{"compound": "KFeSe2", "space_group": "C2/c", "method": "HSE06 hybrid DFT", "theoretical band gap [eV]": 2.1}
{"compound": "Tl4Sn3O8", "space_group": "No. 164", "method": "HSE06 hybrid DFT", "theoretical band gap [eV]": 3.0}
{"compound": "RbAgSe", "space_group": "No. 62", "method": "HSE06 hybrid DFT", "theoretical band gap [eV]": 2.9}
{"compound": "TlCuZrSe3", "space_group": "Cmcm", "method": "HSE06 hybrid DFT", "theoretical band gap [eV]": 1.0}
{"compound": "Li12(PO2S2)(PO4)3", "space_group": "No. 8", "method": "HSE06 hybrid DFT", "theoretical band gap [eV]": 6.1}
{"compound": "LaCeTaO6", "space_group": "No. 150", "method": "DD-r²SCANH with spin-orbit coupling", "theoretical band gap [eV]": 4.2}
{"compound": "ordered CdI0.5Br0.5", "space_group": "No. 156", "method": "r2SCAN meta-GGA", "theoretical band gap [eV]": 2.2}
{"compound": "CsSnI2Cl", "space_group": "No. 62", "method": "G0W0 with spin-orbit coupling", "theoretical band gap [eV]": 1.2}